Computed values

crystal  space group  system  theory  energy relative to the unstrained cell [meV/atom]  mean in-plane stress, positive in tension [GPa]
delafossite InAgO₂  R3̄m, no. 166  (101̄0) biaxial strain, ε = -3.6%  DFT (PBEsol)  32.87  -10.26